First-principles data

We ran PBEsol on a (010)-oriented surface of VTiSi₂ (space group Cmmm, orthorhombic) (8.4 Å film) and found that its surface formation energy is 1.52 J/m^2.
We ran PW91 on a (112̄0)-oriented surface of AlInCdO₄ (space group R3m, rhombohedral) (5.0 Å film) (remark: doubtful: it includes the strain energy of another functional's geometry) and found that its surface formation energy is 1.04 J/m^2.
When a (100)-oriented surface of yttrium nickel borocarbide (space group I4/mmm, tetragonal) (7.0 Å film) is calculated with PBEsol, the surface formation energy is 2.46 J/m^2.
We ran LDA on the (100) surface of Mg2SnSiN4 (space group I-4) (7.1 Å film) (remark: doubtful: it includes the strain energy of another functional's geometry) and found that its surface formation energy is 3.13 J/m^2.